DFT results

NbSTa in P4mm by rVV10 → DOS within ~0.2 eV of E_F 0.624 states/eV per atom
CuNiPTe2 in Cmc2_1 by GGA-PBEsol → DOS within ~0.2 eV of E_F 0.468 states/eV per atom
IrB2 (iridium diboride) in Pmmn by GGA-PBEsol → DOS within ~0.2 eV of E_F 0.271 states/eV per atom
Au5SrZn in I-4m2, external pressure of 2.5 GPa by GGA-PBEsol (remark: doubtful) → DOS within ~0.2 eV of E_F 0.404 states/eV per atom